First-principles data

compound  case  theory  remark  a_iso(¹¹⁵In) [MHz]  smallest-magnitude principal value of the ¹¹⁵In hyperfine tensor [MHz]  principal value of A(¹¹⁵In) with the second-largest magnitude [MHz]  A_max(¹¹⁵In) (hyperfine principal value of largest magnitude) [MHz]
low-density amorphous InGaZnO4 (4.75 g/cm³)  In atom (neighbours O at 2.06, 2.07, 2.12, 2.19 and 2.19 Å; nearest metal Ga at 2.90 Å; 4.53 Å from the defect) at an O vacancy (charge +1; the missing O was bonded to 2 In and 1 Ga; nearest metals Ga at 1.7 Å, In at 2.0 Å, In at 2.3 Å, Ga at 3.3 Å and Zn at 3.8 Å)  LAK on r2SCAN geometries  not checked against measurements; a learned potential made the glass; the isotropic part lacks core polarization; this form is never the stable one in HSE06  46.9  45.3  45.4  50.1